SevenNet-0+D3(BJ) (machine-learned potential) run on Sn5S3Se7 in P3m1, +3% biaxial strain in the (0001) plane (remark: doubtful: it relaxed to a cell whose proportions differ from the given one's by over 8%) finished: E(ε) − E(0) = 12.87 meV/atom, average in-plane stress (tensile positive) = 2.784 GPa
PBE+D3 run on MgSnP2 in Ima2 finished: E_form = 0.15 eV per atom
MACE-MPA-0 (machine-learned potential) run on rock-salt hafnium nitride in Fm-3m, +2.25% equibiaxial strain in (001), other strain components zero finished: softest optical mode frequency at q = 0 (negative if unstable) = 354.9 cm⁻¹
DFT (PBE) run on molybdenum finished: c44 = 100.9 GPa; vs observed: C44 109.2 GPa (single crystal, 273 K)